- Pt2SiGe3 in P3m1: r²SCAN+rVV10 average DOS within approximately ±0.2 eV of the Fermi level 0.381 states/eV per atom
- MnGa in Cmcm: SCAN+rVV10 average DOS within approximately ±0.2 eV of the Fermi level 0.542 states/eV per atom, average vF 4.920 10⁵ m/s, spin polarization near EF -46.85 %, highest spin moment of any atom 3.434 μB
- ZrV4W in F-43m, at 9 GPa: DFT-r2SCAN average DOS within approximately ±0.2 eV of the Fermi level 1.347 states/eV per atom
- IrPd3Cu4 in P4/mmm, in the IrPd3Zn4 lattice: WC average DOS within approximately ±0.2 eV of the Fermi level 1.278 states/eV per atom
- Hf2PdGa in Fm-3m: r²SCAN+SOC average DOS within approximately ±0.2 eV of the Fermi level 1.191 states/eV per atom
- CaMg2Ag2 in I4/mmm, +2% biaxial strain in the (100) plane, other dimensions held: DFT-HSE06 average DOS within approximately ±0.2 eV of the Fermi level 0.408 states/eV per atom, strain energy per atom 4.902 meV atom⁻¹, mean in-plane normal stress in the tension-positive convention 1.563 GPa
- TaNiRhZn in I-4m2: r²SCAN+rVV10 average DOS within approximately ±0.2 eV of the Fermi level 0.478 states/eV per atom, average vF 1.735 10⁵ m/s
- Hf2V2C3N in Pmmm: DFT (LDA) average DOS within approximately ±0.2 eV of the Fermi level 0.391 states/eV per atom
- WMoPt4 in P4/mmm, +0.8% strain applied along the [001] axis: DFT-r2SCAN average DOS within approximately ±0.2 eV of the Fermi level 0.649 states/eV per atom, strain energy per atom 0.880 meV atom⁻¹, uniaxial stress (tension positive) 2.356 GPa
- GdAuSTe in R-3m: MS-B86bl average DOS within approximately ±0.2 eV of the Fermi level 0.162 states/eV per atom, spin polarization near EF -86.75 %, highest spin moment of any atom 6.832 μB
- Ga2Al2N3P in Pmm2: DFT-PBEsol average DOS within approximately ±0.2 eV of the Fermi level 0.042 states/eV per atom, Hill-averaged shear modulus GH 84.12 GPa, Hill-averaged Young's modulus 212.9 GPa, isotropic Poisson ratio (VRH) 0.266, Vickers hardness predicted by an empirical model 12.70 GPa, longitudinal sound velocity vl (polycrystalline) 7.807 km/s
- ZrPd3 in Pm-3m: DFT-PBEsol average DOS within approximately ±0.2 eV of the Fermi level 0.398 states/eV per atom, average vF 2.595 10⁵ m/s, unscreened plasma energy averaged over polarisation directions 2.593 eV, ⟨ρλ⟩ (orientational average) 40.54 10⁻¹⁶ Ω m²
- Ta4Mo3 in R-3m, in the V4Mo3 lattice: DFT-HSE06 average DOS within approximately ±0.2 eV of the Fermi level 0.412 states/eV per atom
- SrCaFe4Ge4 in Cmmm: DFT-HSE06 average DOS within approximately ±0.2 eV of the Fermi level 0.311 states/eV per atom, spin polarization near EF -1.45 %, highest spin moment of any atom 3.163 μB
- BaSrAg4Ge2Si2 in Amm2: mBEEF average DOS within approximately ±0.2 eV of the Fermi level 0.320 states/eV per atom
- LaRuRhP2 in I-4m2: r²SCAN-L average DOS within approximately ±0.2 eV of the Fermi level 0.432 states/eV per atom
- TaCr2Mn in F-43m: PBEsol+SOC average DOS within approximately ±0.2 eV of the Fermi level 0.714 states/eV per atom
- LaRu2Ge2 in I4/mmm: LDA (VWN) average DOS within approximately ±0.2 eV of the Fermi level 0.466 states/eV per atom
- TiNb2WP4 in Pmm2: OFR2 average DOS within approximately ±0.2 eV of the Fermi level 0.301 states/eV per atom
- Hf4Si3Ge in Pmm2: DFT (LDA) average DOS within approximately ±0.2 eV of the Fermi level 0.375 states/eV per atom
- CaTiPt2Sn in I-4m2, in the CaTiPt2Al lattice: OFR2 average DOS within approximately ±0.2 eV of the Fermi level 0.667 states/eV per atom
- CoAuIn3 in P3m1, at 3 GPa: v2-sregTM average DOS within approximately ±0.2 eV of the Fermi level 0.344 states/eV per atom
- Pt5Au in P4/mmm: LDA+SOC average DOS within approximately ±0.2 eV of the Fermi level 1.328 states/eV per atom
- MnNi3Ga2 in P-3m1, -1.5% biaxial strain in the (0001) plane: DFT-r2SCAN average DOS within approximately ±0.2 eV of the Fermi level 0.581 states/eV per atom, spin polarization near EF -28.21 %, highest spin moment of any atom 3.757 μB, strain energy per atom 6.250 meV atom⁻¹, mean in-plane normal stress in the tension-positive convention -5.689 GPa
- TaNb2MoP4 in P3m1: DFT-PBEsol average DOS within approximately ±0.2 eV of the Fermi level 0.337 states/eV per atom, Hill-averaged shear modulus GH 133.4 GPa, Hill-averaged Young's modulus 330.7 GPa, elastic stiffness coefficient c11 313.3 GPa, elastic stiffness coefficient c12 113.4 GPa, elastic stiffness coefficient c13 166.1 GPa
- LiAgZnIn in F-43m: DFT-PBEsol average DOS within approximately ±0.2 eV of the Fermi level 0.250 states/eV per atom, average vF 12.47 10⁵ m/s, Hill-averaged shear modulus GH 17.92 GPa, Hill-averaged Young's modulus 49.38 GPa, elastic stiffness coefficient c11 70.00 GPa, elastic stiffness coefficient c12 65.80 GPa
- NbPtCu4 in F-43m, (110) in-plane biaxial strain of +1.6%, no out-of-plane cell relaxation: DFT-r2SCAN average DOS within approximately ±0.2 eV of the Fermi level 0.581 states/eV per atom, strain energy per atom 9.308 meV atom⁻¹, mean in-plane normal stress in the tension-positive convention 6.925 GPa
- SrZnSi in P63/mmc: HISS average DOS within approximately ±0.2 eV of the Fermi level 0.094 states/eV per atom
- TaNb2Au6 in R-3m, pressurized to 2 GPa: DFT-r2SCAN average DOS within approximately ±0.2 eV of the Fermi level 0.271 states/eV per atom
- LaPt2Si2 in I4/mmm: PBEsol+SOC average DOS within approximately ±0.2 eV of the Fermi level 0.588 states/eV per atom
- Y2In in P63/mmc, -1.2% strain applied along the [1-100] axis: vdW-DF3-opt2 average DOS within approximately ±0.2 eV of the Fermi level 1.448 states/eV per atom
- MnFeGa in I4mm: DFT-r2SCAN average DOS within approximately ±0.2 eV of the Fermi level 0.884 states/eV per atom, average vF 2.736 10⁵ m/s, spin polarization near EF -61.75 %, highest spin moment of any atom 3.533 μB